Computed values

[r²SCAN+rVV10] HgCd3Te4 (space group P-43m), (100) surface, ending in Hg (out of HgCd) over 2 Te, from the bulk band edges: electron affinity = 4.52 eV
[r²SCAN+rVV10] PbSe2 (space group C2/m), (111) surface, ending in Se over Se and Pb, from the bulk band edges: electron affinity = 4.30 eV
[HSE] (110)-oriented Ba4HfO12Ti3 surface (space group I4mm), outermost layer half a plane of O, subsurface Ba2Ti2O2, from the bulk band edges: electron affinity = 3.19 eV
[HSE] (100)-oriented Pt3S8Ta2 surface (space group Pbam), outermost layer S, subsurface Pt, S, S, Ta and S, from the bulk band edges: electron affinity = 4.60 eV
[HSE] (011)-oriented IrLa2LiO6 surface (space group P21/c), outermost layer 2 Li, subsurface O, from the bulk band edges: electron affinity = 2.75 eV
[r²SCAN] (110)-oriented beta-Mo2O8Zr surface, outermost layer O, subsurface half a plane of Mo, O, O, 2 O and MoO, from the bulk band edges: electron affinity = 6.54 eV
[r²SCAN] (013)-oriented Ba2CaF6 surface (space group Immm), outermost layer F, subsurface 2 F, from the bulk band edges: electron affinity = 0.53 eV
[r²SCAN+U] (110)-oriented BFeMnO4 surface (space group Pnma), outermost layer half a plane of O, subsurface B, from the bulk band edges: electron affinity = 3.97 eV